First-principles data

HSE06 ΔSCF predicts that a Si atom (bonded to 1 H at 1.46 Å and 3 O at 1.60 to 1.64 Å; bonded to the added H; 1.0 Å into the amorphous SiO2 from the interface) at interstitial H (charge -1; 2.3 Å into the amorphous SiO2 from the interface) in a stack of amorphous HfO2 on amorphous SiO2 (remark: atoms' shifts narrowly missed their lab check; one small model of the interface; the frozen core made Si's shifts 12% too large in test molecules) has a ΔBE (Si 2p, same atom, with defect minus without) of -1.40 eV.
HSE06 on r²SCAN geometries predicts that an In atom (bonded to 6 O; 3.88 Å from the defect) at interstitial H (charge -1; as H on metal; nearest metals Ga at 1.6 Å, Ga at 2.2 Å, Ga at 3.2 Å, Ga at 3.3 Å and In at 3.4 Å) in amorphous 1:4:1 indium-gallium-zinc oxide (remark: such values missed their lab check, which had only other elements; a learned potential made the glass; usually not the lowest form at this charge; includes a lasting rearrangement of the glass) has a ¹¹⁵In quadrupolar coupling constant C_Q of -286 MHz.
RPBE//rev-vdW-DF2 gives the elementary step CH$_3$NC(CH$_3$)NC* + * → CH$_3$CNCH$_3$* + CN* on Cu(111) an activation barrier relative to the adsorbed reactant of 1.60 eV.
optB88-vdW//r²SCAN+rVV10 gives the reaction HfI4 → HfI3* + I* on bare cubic TaN(100), distorted (1.54 nm² of surface per supercell) (remark: not checked against measurements; a structure isn't fully relaxed; its electronic state is in doubt; the ideal slab's distortion is peculiar to this cell; the product is barely a minimum) a ΔE$_{rxn}$ (separated reactants → adsorbed products) of -3.43 eV.
r2SCAN predicts that B on Si's site next to a vacancy of Si in 4H-SiC in P63mc (on the hexagonal site of Si and the hexagonal site of Si, net spin 1 μB at charge 0 and 0 μB at charge -1) (remark: the same atoms are lower as another defect; may be a broken-symmetry spin state; the spin is unsure; such values missed their lab check) has an energy released on relaxing charge state 0 from the equilibrium geometry of charge state -1 to its own of 0.32 eV, a S (q = 0, from the q = -1 geometry) of 6.4, an effective phonon frequency ħΩ for charge state 0 in the 0/-1 configuration coordinate diagram of 41 meV, an energy released on relaxing charge state -1 from the equilibrium geometry of charge state 0 to its own of 0.43 eV, a S (q = -1, from the q = 0 geometry) of 6.7 and an effective phonon frequency ħΩ for charge state -1 in the 0/-1 configuration coordinate diagram of 57 meV.
non-spin-polarized r²SCAN+rVV10//rev-vdW-DF2 predicts that *Ru(OH) → *Ru + *OH on Ru(0001) (remark: the same calculation in rev-vdW-DF2 missed its lab check; these minima needn't be the lowest) has a forward energy barrier measured from the nearest reactant-side minimum along the reaction path of 0.182 eV and a reverse barrier from the local minimum just after the transition state of 0.372 eV.
r2SCAN gives an O atom (bonded to 4 In; 3.09 Å from the defect) at interstitial H (charge -1; as a hydroxyl; nearest metals In at 2.6 Å, In at 2.7 Å, In at 2.8 Å, In at 2.9 Å and In at 2.9 Å) in amorphous In2O3 (remark: such values missed their lab check; a learned potential made the glass; it may ionize in a larger cell; metals trap two of the electrons, and in HSE06 such forms are almost never as stable as charge +1; includes a lasting rearrangement of the glass) a C_Q(¹⁷O) of 3.42 MHz and an asymmetry parameter η of the electric field gradient tensor of 0.75.
spin-polarized r²SCAN+rVV10 on geometries relaxed without spin predicts that a shorted FeCAP made of (001)-oriented Pca21 HfO$_2$ and (111)-oriented, titanium-terminated TiN electrodes (6 cation layers thick, TiN (NaCl structure) strained to the film's in-plane lattice, single-domain state, abrupt interfaces, polarization zero at cubic fluorite) (remark: the same calculation in r2SCAN+rVV10 missed its lab check; the film is so thin that its interfaces distort its middle; includes any change in the interface's bonding) has a change in electron Schottky barrier height on polarization reversal (P away from minus toward the electrode) of -0.08 eV.
ωB97M-V//r²SCAN+rVV10 gives the reaction Ga* + 3 F* + Si(CH3)3(OCH3)(g) → Ga vacancy + GaF2(OCH3)(g) + SiF(CH3)3(g) at a top Ga atom (originally bonded to 5 F) on GaF$_3$(01-12) surface at its five-coordinated site (periodic surface cell, 2.01 nm² in area) (remark: r2SCAN+rVV10 missed its lab check on which materials etch) a ΔE$_{rxn}$ per atom removed (overall reaction) of 4.24 eV.
LDA on r²SCAN+rVV10 geometries predicts that a free-standing (100) slab of cubic (Fm-3m) HfO$_2$ with 5 cation layers (uncovered surfaces, symmetry kept fixed) (remark: not checked against measurements) has an energy of the parent bulk crystal relative to the bulk monoclinic (P21/c) phase of 166.0 meV per cation.
r²SCAN+SOC gives orthorhombic PbHgNa$_2$ in Cmcm (r2SCAN-relaxed structure, c < b < a) a (ρ₀λ)_a, constant mean free path of 312 ×10⁻¹⁶ Ω m², a ρ₀λ product along b (constant mean free path approximation) of 65.6 ×10⁻¹⁶ Ω m², a product of bulk resistivity and electron mean free path for current along c, with constant mean free path of 61.1 ×10⁻¹⁶ Ω m² and a ρ×λ figure of merit (constant mean free path, from the isotropic average of the conductivity tensor) of 86.2 ×10⁻¹⁶ Ω m².
r2SCAN predicts that an In atom (with a share of the trapped electrons; neighbours O at 2.18, 2.23, 2.27, 2.29 and 2.42 Å; nearest metal Ga at 2.64 Å; 2.75 Å from the defect) at interstitial H (charge -1; as a hydroxyl; nearest metals Zn at 2.3 Å, Ga at 2.4 Å, Ga at 2.4 Å, In at 2.8 Å and In at 2.9 Å) in amorphous 2:2:1 indium-gallium-zinc oxide (remark: such values missed their lab check, which had only other elements; a learned potential made the glass; it may ionize in a larger cell; metals trap two of the electrons, and in HSE06 such forms are almost never as stable as charge +1) has a ¹¹⁵In quadrupolar coupling constant C_Q of -277 MHz and an asymmetry parameter η of the electric field gradient tensor of 0.28.
HSE06-D3(BJ)//r²SCAN+rVV10 gives the etch step (*Ge)2(*SiH)GeH + Br(g) → (*Ge)2(*SiH)Ge• + HBr(g) (Br• taking H) on Si0.5Ge0.5(100)-(2×1), with one H on each dimer atom (1.22 nm² cell) (remark: its k-points omit Γ, so the gap may be too wide; one random arrangement of the alloy) a theoretical initial thin-slab band gap including surface states of 2.07 eV, an energy of the highest occupied state of the initial slab, referenced to vacuum of -5.27 eV, a position of the slab's lowest empty level prior to reaction, with the vacuum level set to zero of -3.20 eV, a theoretical thin-slab band gap including surface states after the reaction step and removal of any gaseous product of 1.23 eV, a highest occupied eigenvalue of the reacted slab, referenced to the vacuum level, with no gas-phase products present of -5.14 eV and a vacuum-aligned lowest unoccupied level of the product slab, free of gaseous products of -3.91 eV.
ωB97M-V//ωB97X-D3(BJ) predicts that the gas-phase dissociation Sn(allyl)Cl3⁻ (in loosely held pieces) → Sn(allyl)Cl2⁻ + Cl (remark: not checked against measurements) has a dissociation energy at 0 K of 2.44 eV.
PBEsol gives the Σ9 (110)/(-7-78)[1-10] asymmetric tilt grain boundary in bcc Mo (remark: not checked against measurements) an ideal work of separation of 4.27 J m⁻².
LAK predicts that hexagonal Al$_3$Hf$_4$ in P6/mmm (cell and coordinates from the r²SCAN meta-GGA) has an average carrier speed at the Fermi level of 5.64 ×10⁵ m/s.